Computed values

According to optB88-vdW//rev-vdW-DF2, the reaction MoCp2Cl2* → MoCpCl2* + (Cp)* on Mo(110) precovered with 14.3 Al per nm² (supercell area of 1.75 nm²) (remark: the same calculation in rev-vdW-DF2 missed its lab check on clean surfaces' barriers; only an estimate, as no saddle converged) has an activation barrier from the adsorbed reactant of 0.94 eV and an energy of the transition state relative to the gas-phase reactant of -0.70 eV.
According to optB88-vdW//rev-vdW-DF2, the reaction Rh(cod)(Cp)* → Rh(cod)* + (Cp)* on Rh(211) precovered with 11.2 H per nm² (1.78 nm² cell, cod: 1,5-cyclooctadiene) (remark: the same calculation in rev-vdW-DF2 missed its lab check on clean surfaces' barriers; an adsorbate's ring lies on the surface, and has nearly left its metal; the barrier may be too high, as the path starts above the reactants' lowest state) has an activation barrier from the adsorbed reactant of 1.02 eV.
According to rev-vdW-DF2, the reaction CH3OH* → CH3* + OH* on Ru(0001) precovered with 1.9 (MeCp) per nm² (1.59 nm² cell) (remark: this method missed its lab check on clean surfaces' barriers) has an activation barrier from the adsorbed reactant of 1.43 eV, a reverse activation barrier from the separately adsorbed products of 2.40 eV and an energy of the transition state relative to the gas-phase reactant of 0.85 eV.
According to rev-vdW-DF2, the reaction CH3CH(CH3)OH* → CH3C(CH3)OH* + H* on Ir(111) precovered with 1.9 hfac per nm² (1.61 nm² cell, hfac: hexafluoroacetylacetonate) (remark: this method missed its lab check on clean surfaces' barriers; the barrier may be too low, as DFT didn't follow the whole path) has an activation barrier from the adsorbed reactant of 0.57 eV.
At the rev-vdW-DF2 level, SiH2I2* → SiHI2* + H* on Ni/Si-terminated NiSi(111) with 1.9 acac per nm² (1.54 nm² cell, acac: acetylacetonate) (remark: this method missed its lab check on clean surfaces' barriers; a lower path may have been missed; the saddle is mainly another motion than the bond's breaking) shows an activation barrier from the adsorbed reactant of 0.13 eV, a reverse activation barrier from the separately adsorbed products of 1.22 eV and an energy of the transition state relative to the gas-phase reactant of -0.51 eV.